Calculated properties

Q: What does one-shot HSE06 on r2SCAN+rVV10 orbitals and geometries give for a T-phase (P42/nmc) ZrO<sub>2</sub> (101) film with 6 layers of metal ions and vacuum on both sides (indices referred to a 3.6 × 3.6 × 5.2 Å cell, clean surfaces, 2 Dy substituting for Zr and 1 O vacancy per 45 Å² surface cell, dopants in the second cation layer from the surface) (remark: the same calculation in r2SCAN+rVV10 missed its lab check; the doped film is only metastable with the dopants in the middle)?
A: The segregation energy from the film's middle (negative if favorable) is -0.440 eV per Dy.